DFT results

Within r²SCAN+D3(BJ)-ATM, the (010) facet of As4 Ga1 In4 Sb1 in Cm (t_film = 4.3 Å) is found to have an ionization energy of 5.24 eV.
Within MACE-MPA-0 (machine-learned potential), Mn1 Ni3 Te4 in P-43m (remark: not the ground state) is found to have a Voigt–Reuss–Hill shear modulus of 19.59 GPa, a Young's modulus (Voigt–Reuss–Hill average) of 48.71 GPa, an elastic stiffness constant C11 of 50.80 GPa, an elastic stiffness constant C12 of 21.96 GPa, an elastic stiffness constant C44 of 24.06 GPa and a max. Γ phonon freq. (computed cell) of 231.4 cm-1.
Ca1 Ge2 Pd1 Pt1 in P4/nmm was studied in DFT (LDA), where its density of states within about 0.2 eV of the Fermi energy equals 0.452 states/eV per atom.
Ca2 S3 Se1 Sn2 in I4/mmm was studied in MS2 (remark: doubtful: it includes the strain energy of another functional's geometry), where its mixing energy relative to CaSnS2 and CaSnSe2 in the P4/mmm structure equals 0.902 meV atom⁻¹.
Within DFT-HSE06, the (100) facet of Ge2 Mo1 Zr2 in P4/mbm (t_film = 6.8 Å) is found to have a density of states within about 0.2 eV of the Fermi energy of 0.781 states/eV per atom.
Au4 Ca1 Cd2 in I4/mmm was studied in r²SCAN+SOC (remark: doubtful: it includes the strain energy of another functional's geometry), where its E_f equals -0.49 eV/atom.
The (001) facet of Pt1 Rh4 in I4/m (t_film = 7.6 Å) was studied in DFT-PBEsol, where its work function Φ equals 5.36 eV.
Within DFT-HSE06, N substituting for O in BaH4O2Br2 in C2/c (1 in 16) (remark: doubtful: two programs disagree under PBEsol) is found to have a highest spin magnetic moment among all atomic sites of 0.302 Bohr magnetons.
Neutral antisite Al on the Ti sublattice in Al1 Pt2 Ti1 in P4/mmm ((001) biaxial strain ε = -1%, 48-atom cell, relative to the pure elements) was studied in optB88-vdW (remark: doubtful: it includes the strain energy of another functional's geometry), where its E_f equals 0.54 eV.
An Ir substitutional on Bi in Al1 Ba2 Bi1 O6 in Fm-3m (1/4 substitution) was studied in DFT-PBEsol (remark: doubtful: the moment doesn't fit the electron count, so bands are partly filled on this k-mesh), where its net μ_spin per cell equals 2.517 Bohr magnetons and its highest spin magnetic moment among all atomic sites equals 1.226 Bohr magnetons.
The (100) surface of LuScO3 in Pnma (11.3 Å film) was studied in DFT-HSE06, where its nearest-neighbor distance averaged over all atoms equals 2.065 Å, its film thickness measured between the outermost atomic centers equals 10.03 Å and its smallest interatomic separation equals 1.967 Å.
The (110) facet of Co1 Fe1 Ni3 in I4mm (t_film = 3.5 Å) was studied in DFT-HSE06 (remark: doubtful: the cells may be in different spin or electronic states, so their differences needn't come from the stated change), where its density of states within about 0.2 eV of the Fermi energy equals 0.132 states/eV per atom, its near-EF spin polarization equals 65.67 % and its highest spin magnetic moment among all atomic sites equals 3.391 Bohr magnetons.